When the reaction O-H* + O-Nb(OEt)4* → (O)2Nb(OEt)3* + EtOH (later ligand exchange; following O-H* + Nb(OEt)5 → O-Nb(OEt)4* + EtOH; the grafted Nb is bonded to one O and one OH of the surface) on a-SiO₂ surface with an areal OH density of 4.1 × 10¹⁴ cm⁻² (lateral cell size 1.45 nm²) is calculated with transition-state theory on HSE06-D3(BJ)//r2SCAN+rVV10 with a CCSD(T) cluster correction (remark: r2SCAN+rVV10 missed its lab check on barriers; one patch of a glass that a learned potential made; the products lie above the transition state), the log10 of the barrier-crossing rate constant (k in s⁻¹) at 100 °C is 8.2, the log10 of the barrier-crossing rate constant (k in s⁻¹) at 200 °C is 9.0, the log10 of the barrier-crossing rate constant (k in s⁻¹) at 300 °C is 9.6 and the log10 of the barrier-crossing rate constant (k in s⁻¹) at 400 °C is 10.0.